Simulation summary

VF3 [Fd-3m] | r²SCAN+U+rVV10 | net spin moment 0.5 μB per atom
Mg3Sc2Si3O12 [Pnma] | an optimally tuned hybrid (PBE-based) | computed optimally tuned hybrid-functional separation between the lowest direct gap and the fundamental gap 0.00 eV | short-range HFX fraction αSR (tuned) 35.9 % | position variance ⟨r²⟩ − ⟨r⟩² of the tuning Wannier function 0.85 Å²
trigonal Co2AlSi2 (cobalt aluminum silicide) [P-3m1, #164] | PBE | volume per atom 12 A^3/atom
AcRhTe [P213] | HSE06 | computed energy band gap 0.0 eV